Simulation summary

r2SCAN meta-GGA run on CuLa4Pd [P4/mcc] finished: maximum ρλ over the transport axes = 29.6 ×10⁻¹⁶ Ω m²